{"compound": "ZnCdSiF8", "space_group": "Cm, no. 8", "method": "DFT (PBEsol)", "V/N [A^3/atom]": 11.5}
{"compound": "MgHf5Ir6", "space_group": "Immm", "method": "DFT (PBEsol)", "remark": "without LO-TO splitting", "highest Γ-point phonon frequency [cm^-1]": 311}